Calculated properties

[Co(SO4)(OH)(H2O)4] (solvent: water), octahedral, singlet, ligand bound by 1 sulfuryl O; ligand, in any protonation state: sulfate / ωB97M-V/SMD//B3LYP-D4 with 12 explicit outer waters / total intrinsic atomic orbital charge on the outer waters: 0.15 e
[MoO(C2O4)(OH)(H2O)2] (solvent: water), octahedral, doublet, ligand bound by 2 carboxyl O; ligand, in any protonation state: oxalate / ωB97M-V/SMD//B3LYP-D4 with 12 explicit outer waters / total intrinsic atomic orbital charge on the outer waters: 0.29 e
[Sr(C3H2O4)(OH)(H2O)5]- in aqueous media, roughly dodecahedral, singlet, ligand bound by 2 carboxyl O; ligand, in any protonation state: malonate / ωB97M-V/SMD//B3LYP-D4 with 12 explicit outer waters / total intrinsic atomic orbital charge on the outer waters: -0.32 e